Simulation summary

At the r²SCAN with HSE06 band edges level, substitutional C on the P site in Sr3P14 [P21/c] (crystallographic site 4e, x/a = 0.25, y/b = 0.0, z/c = 0.68) shows a spectral width of the emission at T = 300 K (e⁻ capture, initial q = 0) of 0.40 eV.

At the DFT-r2SCAN level, the Y6Ag5Au(010) surface [Cmmm] (outermost layer Ag, subsurface Y2Ag) shows a workfunction of 3.36 eV.

At the r²SCAN+U level, the MoSi2O6(110) surface [C2/c] (outermost layer O, subsurface MoO, from the bulk band edges) shows a CBM depth below vacuum of 4.18 eV.

According to DFT-r2SCAN, the SrAu2ZnSn(101) surface [I-4m2] (outermost layer half a plane of Sr, subsurface Zn) has a workfunction of 2.71 eV.

According to r²SCAN+rVV10, the antifluorite K2Te(110) surface (outermost layer K2Te, subsurface K2Te, from the bulk band edges) has a CBM depth below vacuum of 1.91 eV.

According to DFT-r2SCAN, the BaPtSi(100) surface [P213] (outermost layer Si, subsurface Ba) has a directionally averaged tensile surface stress of 0.5 N/m.

At the r²SCAN+rVV10 with HSE06 band edges level, a Sc-site vacancy in ScSiTe3 [P-31m] (remark: further charges may be stable) shows a ZPL of the conduction-band-to-defect transition (initial charge state 0) of 0.65 eV, a relaxation energy E_rel (electron capture, initial charge 0) of 0.45 eV, an avg. phonon energy (e⁻ capture at q = 0) of 16 meV and a classical electron capture barrier ΔE_b (initial charge 0) of 0.02 eV.

According to DFT-r2SCAN, a dilute P solute in Nb5Si3 [P63/mcm] (remark: it replaces Si) has a solution energy referenced to the solute chemical potential at saturation of 0.25 eV and a volume change of -2.0 Å³ per solute atom.

According to r²SCAN+U, rutile MnF2 [P42/mnm] has a Mn–F nearest-neighbor distance of 2.11 Å.

According to DFT-HSE06, a Fe interstitial defect in rock-salt MgO (remark: further charges may be stable) has a PL FWHM (300 K, hole capture, initial charge +1) of 0.79 eV.

According to r²SCAN+rVV10, the AgOCN(100) surface [P21/m] (outermost layer O, subsurface C, from the bulk band edges) has an ionization energy of 6.33 eV.

At the r²SCAN with HSE06 band edges level, a F-site vacancy in BaY2Si2O7F2 [P-1] (crystallographic site 2i, (x, y, z) = (0.35, 0.48, 0.07)) (remark: further charges may be stable) shows a number of unpaired electrons per defect of charge +1 of 0.00, a number of unpaired electrons per defect of charge 0 of 1 and a number of unpaired electrons per defect of charge -1 of 0.00.